## sapphire (Al<sub>2</sub>O<sub>3</sub>), substitutional Mo impurity at the Al site, total magnetization (μB): 0 for q = +3, 1 for q = +2
HSE06 results
configuration-coordinate difference ΔQ between the q = +3 and q = +2 equilibrium geometries: 1.23 amu^½ Å
largest atomic displacement between the +3 and +2 charge states: 0.12 Å

## diamond-cubic Ge (space group Fd-3m, no. 227), Al–S complex (Al<sub>Ge</sub>–S<sub>Ge</sub>), total magnetization (μB): 1 for q = 0, 0 for q = -1
HSE06 results
remark: it has rearranged away from the named sites
configuration-coordinate difference ΔQ between the q = 0 and q = -1 equilibrium geometries: 6.73 amu^½ Å
largest atomic displacement between the 0 and -1 charge states: 0.82 Å

## beta-Si<sub>3</sub>N<sub>4</sub> (space group P6<sub>3</sub>/m, no. 176), B–vacancy complex (B<sub>Si</sub>–V<sub>N</sub>), N site with 3 Si ligands, mean bond length 1.73 Å, net spin moment 0 μB when the charge is +2 and 1 μB when it is +1
HSE06 results
remark: one charge is never the lowest (negative U)
configuration-coordinate difference ΔQ between the q = +2 and q = +1 equilibrium geometries: 4.18 amu^½ Å
largest atomic displacement between the +2 and +1 charge states: 0.53 Å

## bixbyite In<sub>2</sub>O<sub>3</sub> (space group Ia-3, no. 206), Ga–vacancy complex (Ga<sub>In</sub>–V<sub>In</sub>), at In sites with 6 O neighbors (average 2.19 Å) and 6 O neighbors (average 2.19 Å), spin moment 1 μB in the 0 charge state and 0 μB in the -1 charge state
r²SCAN results
configuration-coordinate difference ΔQ between the q = 0 and q = -1 equilibrium geometries: 3.28 amu^½ Å
largest atomic displacement between the 0 and -1 charge states: 0.14 Å

## interstitial H near the interfaces of the HfO<sub>2</sub>/SiO<sub>2</sub>/Si(110) structure, 0.1 Å into the Si from interface 1, the upper (110) face of Si against SiO2, bonded to 1 O at charge +1, bonded to 1 Si at charge -1
HSE06 results
remark: one site in one model; its depth differs with its charge; this method missed its lab check; includes rebonding
configuration-coordinate difference ΔQ between the +1 and -1 charge states: 5.1 amu^½ Å

## monoclinic HfO2 (space group P21/c), Ba on Hf's site next to a vacancy of O, on the O site with 3 Hf neighbours at a mean 2.08 Å, net spin 1 μB at charge -1 and 0 μB at charge -2
DD-r2SCAN results
configuration-coordinate difference ΔQ between the q = -1 and q = -2 equilibrium geometries: 3.02 amu^½ Å
largest atomic displacement between the -1 and -2 charge states: 0.16 Å

## HfZrO<sub>4</sub> (space group Pc, no. 7), vacancy–H complex (V<sub>O</sub>–H<sub>i</sub>), O position, neighbour shell 2 Hf + 1 Zr averaging 2.11 Å, spin moment 0 μB at q = +3, 1 μB at q = +2
HSE06 results
remark: one charge is never the lowest (negative U); the pair isn't bound at some charges
configuration-coordinate difference ΔQ between the q = +3 and q = +2 equilibrium geometries: 3.57 amu^½ Å
largest atomic displacement between the +3 and +2 charge states: 0.23 Å

## rutile GeO2 (space group P42/mnm), Mo on Ge's site, net spin 0 μB at charge +2 and 1 μB at charge +1
HISS results
configuration-coordinate difference ΔQ between the q = +2 and q = +1 equilibrium geometries: 2.45 amu^½ Å
largest atomic displacement between the +2 and +1 charge states: 0.12 Å